Computed values

| crystal | system | method | remark | mean effective coordination number of Si | mean bond length of Si [Å] | mean Bader charge of Si [e] | mean change in the bond vectors far from the dopants [Å] |
|---|---|---|---|---|---|---|---|
| free-standing (-111) slab of monoclinic (P21/c) Hf<sub>0.5</sub>Zr<sub>0.5</sub>O<sub>2</sub> with 6 cation layers | Hf and Zr in alternate planes, bare, doped with 1 Si for Hf per 44 Å² cell, dopants in the outermost cation layer | r2SCAN+rVV10 | not checked against measurements | 4.0 | 1.643 | 3.20 | 0.01 |
| freestanding (100)-oriented HfO<sub>2</sub> thin film 6 cation layers thick, cut from the ferroelectric orthorhombic Pca2_1 phase | polar axis c, 1×2 cell, bare, doped with 1 Si for Hf per 51 Å² cell, dopants in the second cation layer | r2SCAN+rVV10 | not checked against measurements; the doped film is only metastable | 4.0 | 1.661 | 3.21 | 0.08 |